PBEsol on rescaled r2SCAN geometries predicts that a free-standing (0001) slab, 2.98 nm thick, of tungsten monocarbide (WC) in No. 187 (21 atomic layers, W-terminated on both sides, T = 300 K, transport along [11-20]) (remark: not checked against measurements) has a ballistic conductance per width of 13.1 G₀/nm, a ballistic conductance per cross-sectional area of 0.342 ×10¹⁵ S/m², a ratio to the bulk's ballistic conductance per area of 1.13 and a ratio to the bulk's conductivity (at the same constant relaxation time) of 1.10.